Simulation summary

SrMgAuAg in No. 160, (11-20) facet, 9.4 Å film / DFT (PBEsol) / electronic DOS in a window of about ±0.2 eV centered on the Fermi energy: 0.467 states/eV per atom